r2SCAN + Landauer transport predicts that the bcc-Mo Σ11[1-10](332) STGB with Mn impurities (sitting substitutionally on Mo positions, solute excess counted as 1.07 solute atoms per nm²) (remark: this method missed its lab check on pure metals' clean boundaries; what a magnetic solute adds depends strongly on the functional; the functionals differ on the solute's moment; may not be converged) has a spin-up channel area-specific resistance of 1.72 fΩ m² and a specific resistance of the spin-down channel of 1.75 fΩ m².
r2SCAN + Landauer transport gives Mn at the Σ3 (111)[1-10] symmetric tilt grain boundary (coherent twin) in fcc Ir (substituting for Ir, 5.21 solute atoms per nm²) (remark: this method missed its lab check on pure metals' clean boundaries; what a magnetic solute adds depends strongly on the functional; may not be converged) a spin-up channel area-specific resistance of 0.756 fΩ m² and a specific resistance of the spin-down channel of 1.01 fΩ m².
LDA + Landauer transport predicts that the (32-54) twin boundary of TaN with the WC structure (remark: the same calculation in r2SCAN missed its lab check on pure metals' clean boundaries; sensitive to the cell, as the crystal has few channels; its magnetic state is unsure) has a spin-up channel area-specific resistance of 64.9 fΩ m² and a specific resistance of the spin-down channel of 64.9 fΩ m².
r2SCAN + Landauer transport predicts that Co substituting for Ni at the Σ5 (210)[001] symmetric tilt grain boundary in CsCl-type NiAl (2.73 solute atoms per nm²) (remark: this method missed its lab check on pure metals' clean boundaries; the solute hardly binds there; the solute's site lies off the boundary plane; what a magnetic solute adds depends strongly on the functional; the functionals differ on the solute's moment; may not be converged) has a spin-up channel area-specific resistance of 1.55 fΩ m² and a specific resistance of the spin-down channel of 2.65 fΩ m².
LDA + Landauer transport gives the Mn-containing Σ7 (0001) CSL twist boundary in hcp Ru (sitting substitutionally on Ru positions, solute excess counted as 0.75 solute atoms per nm²) (remark: the same calculation in r2SCAN missed its lab check on pure metals' clean boundaries; what a magnetic solute adds depends strongly on the functional; may not be converged) a spin-up channel area-specific resistance of 1.25 fΩ m² and a specific resistance of the spin-down channel of 1.29 fΩ m².
LDA + Landauer transport predicts that the Ni-decorated Σ5(001) twist GB in fcc-Rh (sitting substitutionally on Rh positions, solute excess counted as 2.77 solute atoms per nm²) (remark: the same calculation in r2SCAN missed its lab check on pure metals' clean boundaries; what a magnetic solute adds depends strongly on the functional; the functionals differ on the solute's moment; may not be converged; its magnetic state is unsure) has a spin-up channel area-specific resistance of 0.922 fΩ m² and a specific resistance of the spin-down channel of 0.922 fΩ m².
r2SCAN + Landauer transport gives the MnP-type NiSi (101) twin boundary with Mo in place of Ni (solute coverage of 1.98 nm⁻²) (remark: this method missed its lab check on pure metals' clean boundaries; a lower structure may exist; the solute changed the boundary's structure; what a magnetic solute adds depends strongly on the functional; the functionals differ on the solute's moment; may not be converged) a spin-up channel area-specific resistance of 5.16 fΩ m² and a specific resistance of the spin-down channel of 3.91 fΩ m².